Within r2SCAN, Y5La3Sb8 in R-3m, No. 166 is found to have a theoretical density of 5.967 g/cc, a mean nearest-neighbor separation of 3.145 angstrom, a lattice constant a of 8.976 angstrom, a c lattice constant of 21.96 angstrom and a mean La-site bond distance (CN = 6) of 3.229 angstrom.
Within PBEsol, MgZrCoIn in P4/nmm, No. 129 is found to have a theoretical density of 6.719 g/cc and a mean nearest-neighbor separation of 2.746 angstrom.
NbTaGe in P4/nmm, No. 129 was studied in r2SCAN, where its theoretical density equals 11.13 g/cc, its mean nearest-neighbor separation equals 2.658 angstrom, its lattice constant a equals 3.775 angstrom, its c lattice constant equals 7.250 angstrom and its mean Nb-site bond distance (CN = 5) equals 2.718 angstrom.
Within r2SCAN, Ga2BAs2Sb in P3m1, No. 156 is found to have a theoretical density of 5.451 g/cc, a mean nearest-neighbor separation of 2.320 angstrom, a lattice constant a of 3.894 angstrom, a c lattice constant of 19.57 angstrom and a mean B-site bond distance (CN = 4) of 2.291 angstrom.
YbB12 in Fm-3m, No. 225 was studied in PBEsol, where its theoretical density equals 4.899 g/cc, its mean nearest-neighbor separation equals 1.788 angstrom, its lattice constant a equals 7.432 angstrom and its mean Yb-site bond distance (CN = 24) equals 2.763 angstrom. When YbB12 (Fm-3m) is measured, the density is 4.825 g/cm³ (X-ray density) and a = 7.469 Å (UB12 type).
Within HSE06, CsNa2P in R3m, No. 160 is found to have a theoretical density of 2.497 g/cc, a mean nearest-neighbor separation of 3.041 angstrom, a lattice constant a of 4.986 angstrom, a c lattice constant of 19.45 angstrom and a mean P-site bond distance (CN = 6) of 2.923 angstrom.
CaFePdSi2 in I-4m2, No. 119 was studied in PBEsol, where its theoretical density equals 5.430 g/cc, its mean nearest-neighbor separation equals 2.495 angstrom, its lattice constant a equals 3.984 angstrom, its c lattice constant equals 9.960 angstrom and its mean Pd-site bond distance (CN = 4) equals 2.348 angstrom.
Co2Sn3 in C2/m, No. 12 was studied in r2SCAN, where its theoretical density equals 8.354 g/cc, its mean nearest-neighbor separation equals 2.515 angstrom, its lattice constant a equals 17.36 angstrom, its unit-cell parameter b equals 3.998 angstrom, its c lattice constant equals 8.353 angstrom and its lattice angle β of the conventional cell equals 102.8 °.